First-principles data

triclinic Sb$_6$O$_5$F$_8$ in P1 by r2SCAN+rVV10 → m$_e$* at 2° from a 0.95 m_e, m$_e$* (13° from c*) 4.7 m_e, electron effective mass at 6° from the normal to the ac plane 16 m_e
triclinic C$_6$H$_8$N$_2$O$_3$ in P$\bar{1}$ by r2SCAN+rVV10 → m$_e$* at 25° from [111] 4.2 m_e, m$_e$* at 13° from [1$\bar{1}$$\bar{1}$] 6.6 m_e, effective electron mass m*$_e$ (∥ [1$\bar{1}$1]) 24 m_e
tetragonal Li$_4$GeV$_2$SiO$_{10}$ in P$\bar{4}$m2 by r2SCAN+U → in-plane (ab) electron effective mass 5.6 m_e, electron m* (∥ c) 5.1 m_e
monoclinic Cu$_2$ZrSn$_2$S$_5$ in C2/m by r²SCAN → electron effective mass along [010] 0.29 m_e, effective electron mass at 14° to the a* axis 0.55 m_e, electron effective mass at 14° from the c axis 4.8 m_e
trigonal SrIrIO$_6$ in P312 by r²SCAN → in-plane (ab) electron effective mass 1.7 m_e, electron m* (∥ c) 0.92 m_e
triclinic C$_{18}$H$_{13}$Cl$_2$NO$_3$ in P$\bar{1}$ by r2SCAN+rVV10 → m$_e$* at 6° from [101] 2.9 m_e, m$_e$* at 23° from [1$\bar{1}$$\bar{1}$] 7.9 m_e, electron effective mass at 13° from the normal to the ac plane 16 m_e
K2Np3O8(SeO3)2 in P-1 by r²SCAN → m$_e$* at 2° from [1$\bar{1}$$\bar{1}$] 12 m_e
triclinic V$_2$Si$_2$O$_7$ in P$\bar{1}$ by r2SCAN+U → effective electron mass at 38° to the a* axis 11 m_e
monoclinic Na$_2$B$_2$Se$_7$ in C2/c by r²SCAN → effective electron mass at 13° to the a* axis 0.27 m_e, electron effective mass at 13° from the c axis 1.1 m_e, electron effective mass along [010] 4.7 m_e
monoclinic ZrBr$_2$Cl$_2$ in P2/c by r2SCAN+rVV10 → electron effective mass at 6° from the c axis 3.5 m_e, electron effective mass along [010] 4.6 m_e, effective electron mass at 6° to the a* axis 9.2 m_e
monoclinic KMgAsSe$_3$ in P2$_1$/m by r2SCAN+rVV10 → electron effective mass along [010] 0.12 m_e, m$_e$* at 3° from a 0.70 m_e, m$_e$* (3° from c*) 5.5 m_e
monoclinic Na$_3$InCr$_2$S$_6$ in C2/m by r²SCAN → effective electron mass m*$_e$ (∥ [101]) 1.3 m_e, electron effective mass along [010] 2.5 m_e, m$_e$* at 4° from [10$\bar{1}$] 2.9 m_e